Simulation summary

thermal ALD of TiSi on Si-terminated TiSi(210) (axes b < c < a) from Ti(N(CH3)2)3Cp, then Si2Cl6, then H2, doses: 10 Pa for 2 s then 100 Pa for 10 s then 100 Pa for 10 s, with 5 s purges by a mean-field microkinetic model on optB88-vdW//rev-vdW-DF2 (worse than guessing on published processes) (remark: this model missed its lab check; the model has no sink for the precursor's carbon, so any that stays limits growth; some by-products' volatility is assumed; no growth of TiSi, with solid SiC favoured; that may be false, as this functional puts deposition too far uphill) → net Si gain per ALD cycle at a substrate temperature of 200 °C 0.00 atoms/nm², net Ti gain per ALD cycle at a substrate temperature of 200 °C 0.00 atoms/nm²